Computed values

ZrIrCu (space group Cmcm), (100) slab, 6.3 Å thick film | r2SCAN+SOC | D(E) averaged from about 0.2 eV below to about 0.2 eV above E$_{F}$ 0.587 states/eV per atom
BaIr$_{2}$Sn$_{2}$ (space group I4/mmm), (100) slab, 6.7 Å thick film | r²SCAN | D(E) averaged from about 0.2 eV below to about 0.2 eV above E$_{F}$ 0.509 states/eV per atom
SnCdSe$_{2}$ (space group P4/mmm) | WC | D(E) averaged from about 0.2 eV below to about 0.2 eV above E$_{F}$ 0.203 states/eV per atom | avg. Fermi velocity v$_{F}$ 7.303 10⁵ m/s
Cr (space group Im-3m), (311) surface, 11.5 Å film | LDA | D(E) averaged from about 0.2 eV below to about 0.2 eV above E$_{F}$ 0.870 states/eV per atom